Calculated properties

Within DFT-PBEsol, Ir2GeSi2 [I4/mmm, no. 139] (+0.75% isotropic strain within the (001) plane) is found to have a computed E_gap of 0.00 eV. Within HSE06@PBE, YLuSi2O7 [C2] (-0.8% uniaxial strain along [001]) is found to have a computed E_gap of 6.61 eV. Within DFT (LDA), MgSi3 [P-6m2, no. 187] is found to have a computed E_gap of 0.00 eV. HfWO4 [Cmmm, no. 65] (uniaxial [001] strain of -2%) was studied in DFT-PBEsol, where its computed E_gap equals 0.00 eV. Within DFT-PBE, Ti2NiCN2 [P3m1, no. 156] is found to have a computed E_gap of 0.00 eV. Within DFT-PBE, Mg5S4Se [R3m] is found to have a computed E_gap of 2.72 eV. GaAl2Sb3 [P3m1, no. 156] (uniaxial [0001] strain of +1.2%) was studied in DFT-r2SCAN, where its computed E_gap equals 0.74 eV. Within DFT-r2SCAN, La2GeSiO7 [Cm, no. 8] is found to have a computed E_gap of 4.91 eV.